[AM05] SnSi7 (space group P-43m): calculated gap between filled and empty levels = 0.134 eV
[hybrid DFT (HSE06)] trigonal WMoS2Se2 (space group P3m1), substitutional scandium on the molybdenum site (ScMo), 1 in 4 (remark: doubtful: the moment doesn't fit the electron count, so bands are partly filled on this k-mesh): calculated gap between filled and empty levels = 0.000 eV, net spin moment of the cell = 2.499 μB, largest spin moment on one atom = 0.591 μB
[optB88-vdW] orthorhombic Sn2S3Te (space group Ima2): calculated gap between filled and empty levels = 0.000 eV
[DFT (r2SCAN)] C40 CrSi2 (space group P6222), neutral silicon antisite on the chromium site (SiCr), 27-atom cell: calculated gap between filled and empty levels = 0.000 eV
[LDA+U] HfSnS2Se2 (space group P3m1), V substituting for Sn, 1 in 4: calculated gap between filled and empty levels = 0.000 eV
[GFN1-xTB (tight binding)] MoSSe (space group P3m1), Sb substituting for Mo (site 4 of 4), 25% Sb (remark: doubtful: it relaxed to a cell whose proportions differ from the given one's by over 8%): calculated gap between filled and empty levels = 0.000 eV
[HSEsol] Mg3Zn3Se5O (space group R3), neutral Se vacancy (site 2 of 3), 24-atom cell: calculated gap between filled and empty levels = 2.445 eV
[DFT (r2SCAN)] tetragonal TaNbTe8 (space group P422): calculated gap between filled and empty levels = 0.000 eV
[PBEsol0] trigonal InGa2Al3N6 (space group P3m1), neutral aluminum interstitial (Al_i), 48-atom cell: calculated gap between filled and empty levels = 1.131 eV, net spin moment of the cell = 1 μB, largest spin moment on one atom = 0.128 μB
[PBE0@PBE] Si2P2S (space group Cmc21), neutral P vacancy, 30-atom cell: calculated gap between filled and empty levels = 1.407 eV, net spin moment of the cell = 1 μB, largest spin moment on one atom = 0.177 μB
[PBEsol+D3(BJ)] trigonal Ga4TeSe2S (space group P3m1), substitutional indium on the gallium site (InGa) (site 1 of 4), 1 in 16: calculated gap between filled and empty levels = 0.119 eV
[DFT (PBE)] tetragonal Zn2SiGeAs4 (space group I-4), substitutional bismuth on the germanium site (BiGe), 1 in 4: calculated gap between filled and empty levels = 0.000 eV
[DFT (PBE)] trigonal YInN2 (space group P-3m1), substitutional oxygen on the nitrogen site (ON) (next to 3 In and 3 Y), 16.7% O: calculated gap between filled and empty levels = 0.000 eV
[DFT (r2SCAN)] cubic RuTe2 (space group Pa-3), substitutional iodine on the tellurium site (ITe), 1 in 16: calculated gap between filled and empty levels = 0.000 eV
[revTPSS] Cu2In2SSe3 (space group C2), Cl substituting for Se (site 1 of 2), 16.7% Cl: calculated gap between filled and empty levels = 0.000 eV
[DFT (PBE)] rhombohedral Cd2Sn2SSe3 (space group R3m): calculated gap between filled and empty levels = 0.000 eV